We ran HISS on Ru5 V7(0 1 0) [Cmmm] (film thickness 6.3 Å) and found that its electron work function is 4.71 eV.